Calculated properties

CaPtSi3 [Cmmm] by GGA-PBEsol => lowest zone-center optical phonon frequency (negative if imaginary) -92.91 cm^-1